Simulation summary

When Ta substituting for Zr in YZr2Zn9 (C2/m) (1 in 6) is calculated with PET-OMat-S (machine-learned potential), the substitution energy is 1.00 eV.

We ran DFT (PBEsol) on the (001) surface of Ti4MoC4 (I4/m) (8.6 Å film) and found that its surface energy is 1.87 J/m².

When As₂BaFeMn (I4̄m2) is calculated with DFT (PBEsol) (remark: doubtful), the net moment is 0.24 μB per atom.

We ran DFT-LDA on a F substitutional on O (site 2 of 2) in sodium ferrite (NaFeO₂) (Pc) (1-in-16 replacement) and found that its net spin moment of the cell is 1 μB and its largest spin moment on one atom is 3.616 μB.